Simulation summary

Calculations on the band of the O-H stretch of hydrogen-bonded OH bonded to Ge (the higher in wavenumber of 2 such; one mode per cell) at the reacting site before the step Ge-O-H* + HfCl4 → Ge-O-HfCl3* + HCl (earlier: GeCl4 binds at O-H and loses Cl as HCl, then H2O replaces the grafted group's Cl with OH, releasing HCl (three times)) on α-cristobalite SiO2(101) with 4.9 single silanols per nm² (1.6 nm² cell) with rev-vdW-DF2 (remark: such values missed their lab check in r2SCAN+rVV10) yield a harmonic frequency ω of 3367 cm⁻¹.